First-principles data

formula  symmetry  system  method  computed band gap [eV]  experiment
KNaPbHgCl<sub>6</sub>  No. 146  -  HSE06  3.12  -
CdHgZn<sub>2</sub>Se<sub>4</sub>  No. 111  +3% shear deformation between [110] and [001]  MS-B86bl  0.55  -
Ge<sub>2</sub>STe  No. 122  -  HSE06  0.00  -
HfTi2SiC4  P3m1  -  DD-RSH-CAM  1.26  -
Mg<sub>3</sub>Ca  No. 221  in the unit cell of Mg<sub>3</sub>Y  HSEsol  0.00  -
Ba4SeS2Te  Pmmm  +1% uniaxial strain along [001]  HSE06  2.65  -
Mg<sub>4</sub>Rh<sub>4</sub>PbSi<sub>3</sub>  No. 107  -  OFR2  0.00  -
platinum diselenide  No. 166  -  HSE06+D3(BJ)  0.30  PtSe2 (1T, P-3m1): band gap = 0.62 eV (film, bilayer, scanning tunneling spectroscopy)